| Compound | Space group | Method | Result |
|---|---|---|---|
| Ti4ZnBi | Cmmm | DFT-r2SCAN | imaginary part of the interband dielectric function at 3 eV 15; imaginary part of the interband dielectric function at 5 eV 11 |
| NiCa3P4 | Immm | DFT-r2SCAN | electronic density of states at the Fermi level N(EF) 0.23 per eV per atom |
| C40H32N2O4 | P-1 | r2SCAN+rVV10 shifted to the HSE06 gap | lowest photon energy with direct absorption coefficient α_dir ≥ 1 μm⁻¹ 4.90 eV; calculated blueshift of the absorption onset from the bandgap 0.10 eV; lowest photon energy with direct absorption coefficient α_dir ≥ 10 μm⁻¹ 5.00 eV; direct absorption coefficient at 589 nm 0.00 per μm; theoretical maximum power conversion efficiency of a 0.5 μm thick solar cell from direct absorption 0.0 % |
| MnAgLiCl4 | Imma | r2SCAN+U | effective mass of holes in the a direction 2.3 mₑ; mh* along b 4.7 mₑ; hole eff. mass (c direction) 5.3 mₑ |